Compound, Space group, System, Functional, Result
CaMgO₈S₂, "P3̄m1, #164", "Mg-site Cu, 1/6 substitution", PBEsol, substitution energy 6.15 eV
GaN₄Sc₃, "Pmmm, #47", "N-site Si (site 4 of 5), 6.25% Si-doped", HSE06, calculated highest occupied to lowest unoccupied eigenvalue gap 0.000 eV